Simulation summary

compound  symmetry  functional  volume per atom [Å³ per atom]
LaTi₂Ga₄  I4/mmm  DFT-PBEsol  18.1